Computed values

Compound	Space group	System	expt.	Functional	Calculated band-gap energy [eV]
VIr3	Pm-3m	(311) surface, 5.7 Å film	-	DFT-HSE06	0.00
ScNiP	Pnma	-	-	TASK	0.00
WPt5	Cmmm	(100) surface, 7.8 Å film	-	DFT-PBEsol	0.00
As3Se2	C2/m	-	As3Se2 (amorphous): optical gap = 1.85 eV (film, unimplanted, optical absorption)	r2SCAN+D3(BJ)	0.00